r²SCAN+rVV10 predicts that Ag1 Sb2 Te4 (R-3m) has a bulk modulus of 37 GPa. r2SCAN meta-GGA predicts that DyNiSi2 (Cmcm) has a bulk modulus of 134 GPa. r²SCAN+rVV10 gives S3 Se2 Sn6 Te1 (C2/m) a bulk modulus of 39 GPa. r2SCAN meta-GGA gives Ga2 La3 Si4 (C2/m) a bulk modulus of 77 GPa. r²SCAN+rVV10 predicts that Bi1 Cr1 In2 S6 (P2₁/m) has a bulk modulus of 30 GPa. r2SCAN meta-GGA predicts that Ga1 Mg1 Tm1 (P-62m) has a bulk modulus of 68 GPa. r2SCAN meta-GGA predicts that Cu2MnInSe4 (I-42m) has a bulk modulus of 61 GPa. r2SCAN meta-GGA gives Cu1 Ga2 Rh1 (Cmme) a bulk modulus of 168 GPa. r2SCAN meta-GGA predicts that In1 Mn1 S7 Y3 (P6₃) has a bulk modulus of 56 GPa. r2SCAN meta-GGA gives Cd3 Mg1 O12 Se4 (P-1) a bulk modulus of 49 GPa. r2SCAN meta-GGA gives Ga3 Mg7 (C2/m) a bulk modulus of 47 GPa. r2SCAN meta-GGA gives Na1 P5 (Pnma) a bulk modulus of 40 GPa. r2SCAN meta-GGA gives LaScIrO6 (P-31c) a bulk modulus of 137 GPa. r²SCAN+rVV10 predicts that Al1 Te1 (R-3m) has a bulk modulus of 25 GPa. r2SCAN meta-GGA predicts that Ba2Zn2As2O (P63/mmc) has a bulk modulus of 59 GPa. r2SCAN meta-GGA predicts that MnNi6Ir2 (P-1) has a bulk modulus of 219 GPa.